Computed values

| Compound | Space group | Functional | Imaginary part of the interband dielectric function at 0.5 eV | Imaginary part of the interband dielectric function at 0.75 eV | Imaginary part of the interband dielectric function at 1 eV | Imaginary part of the interband dielectric function at 1.25 eV | Imaginary part of the interband dielectric function at 1.5 eV | Imaginary part of the interband dielectric function at 2 eV |
|---|---|---|---|---|---|---|---|---|
| PdSe2 (palladium diselenide) | No. 166 | r2SCAN+rVV10 | 7.2 | 8.7 | 15 | 29 | 28 | 26 |
| La2S2ScTe2 | No. 139 | r2SCAN+rVV10 | 9.2 | 3.1 | 2.6 | 3.0 | 1.7 | 1.9 |